First-principles data

- extra Cu atom in amorphous phosphosilicate with eight Si per P, net charge 0, mean of the cells: r2SCAN (remark: the glass is a bond-switching model) Bader net charge qB of Cu at the top of the migration barrier 0.30 e, glass strain energy at the top of the migration barrier 0.82 eV
- a-In-Zn-O (cation ratio In:Zn = 5:1), O atom (neighbours In at 2.11 Å (which has 5 O), In at 2.25 Å (6 O), In at 2.30 Å (5 O), In at 2.34 Å (6 O); 2.25 Å from the defect) at an O vacancy (charge +2; the missing O was bonded to 4 In; nearest metals In at 2.3 Å, In at 2.7 Å, In at 2.7 Å, In at 2.8 Å and In at 3.4 Å): LAK ΔSCF on r2SCAN geometries (remark: not checked against measurements; a learned potential made the glass; without the cell's charged background, about 0.2 eV higher per unit of positive charge) O 1s core-level shift (CLS) from the mean O binding energy in the pristine film 0.97 eV